We ran rev-vdW-DF2 on CH2CCHC(CH2)OH on a NiSi(010) surface terminated by both Ni and Si atoms (indexed with b < a < c) and found that its zero-point energy change on adsorption is 0.08 eV, its net Bader charge on the adsorbate is -1.51 e, its work function change on adsorption (one adsorbate per 1.16 nm²) is -0.77 eV and its highest harmonic wavenumber of the adsorbate is 3630 cm-1.
We ran rev-vdW-DF2 on Pt(CH3)2(CO)2 adsorbed on the Pt (111) facet and found that its zero-point energy change on adsorption is 0.02 eV, its net Bader charge on the adsorbate is 0.08 e, its work function change on adsorption (one adsorbate per 1.29 nm²) is -0.21 eV and its highest harmonic wavenumber of the adsorbate is 3084 cm-1.
When Al(N(CH3)2)2(dmap) adsorbed on Al-terminated NiAl(100) (dmap: 1-dimethylamino-2-propoxide) is calculated with rev-vdW-DF2, the zero-point energy change on adsorption is 0.03 eV, the work function change on adsorption (one adsorbate per 1.49 nm²) is -1.10 eV and the highest harmonic wavenumber of the adsorbate is 3037 cm-1.
When AlCp adsorbed on Al-terminated D023-ZrAl3(110) is calculated with rev-vdW-DF2, the zero-point energy change on adsorption is 0.03 eV, the net Bader charge on the adsorbate is 0.03 e, the work function change on adsorption (one adsorbate per 1.47 nm²) is -0.45 eV and the highest harmonic wavenumber of the adsorbate is 3150 cm-1.